Calculated properties

When thermal atomic layer deposition of NiSi on the mixed Ni/Si-terminated (010) surface of NiSi, indexed with b < a < c, using alternating Ni(Me-amd)2 and SiH2I2 pulses, Ni(Me-amd)2 first (doses: 10 Pa for 2 s then 100 Pa for 10 s, with 5 s purges, Me-amd: N,N'-dimethylacetamidinate) is calculated with a mean-field microkinetic model on optB88-vdW//rev-vdW-DF2 (worse than guessing on published processes) (remark: this model missed its lab check; growth from the precursor alone may be false; the precursor already loosens a ligand as it lands; the model has no sink for the precursor's carbon, so any that stays limits growth; some by-products' volatility is assumed; saturation is unsure, as dense layers rebuild the surface; no growth of NiSi, with solid C favoured; that may be false, as this functional puts deposition too far uphill), the net growth per cycle of nickel at a deposition temperature of 100 °C is 0.00 atoms/nm² and the net growth per cycle of silicon at a deposition temperature of 100 °C is 0.00 atoms/nm².
We ran a mean-field microkinetic model on rev-vdW-DF2 (worse than guessing on published processes) on thermal ALD of Ni on Ni(111) using Ni(dmap)2 followed by HCOOH (doses: 10 Pa for 2 s then 100 Pa for 10 s, with 5 s purges, dmap: 1-dimethylamino-2-propoxide) (remark: this model missed its lab check; may miss an oxide, with no Hubbard U; the model has no sink for the precursor's carbon, so any that stays limits growth; unlimited, CVD-like growth from an endless supply of gas, with solid C favoured) and found that its net growth per cycle of nickel at a deposition temperature of 400 °C is 61 atoms/nm².